Calculations on SiTi (Fm-3m) (-0.5% biaxial strain in the (001) plane) with PET-MAD-S 1.6 (machine-learned potential) yield an energy relative to the unstrained cell of 0.750 meV/atom and a mean in-plane stress, positive in tension of -1.578 GPa.